Calculated properties

| Compound | Symmetry | System | Functional | Result |
|---|---|---|---|---|
| RhMg4La | #51 | (100) facet, Mg-terminated, with LaMgRh beneath | r2SCAN meta-GGA | work function 3.3 eV |
| NiFe | #12 | (20-1) facet, Fe-terminated, with Ni beneath | r2SCAN meta-GGA | moment within spheres of topmost atoms (Fe) 3.08 μB; moment within spheres of topmost atoms (Ni) 0.90 μB |